Crystal, System, Functional, Minimum Co-Co bond length between adsorbate and surface [angstrom], Minimum adsorbate–surface Co–Si distance [angstrom], Minimum adsorbate–surface Cl–Co distance [angstrom], Co–Cl bond length in the adsorbate [angstrom]
CoCl₂/Si-terminated CoSi₂(111) with an Co precoverage of 5.4 nm⁻², 1.12 nm² surface supercell, rev-vdW-DF2, 2.46, 2.63, 2.25, 2.28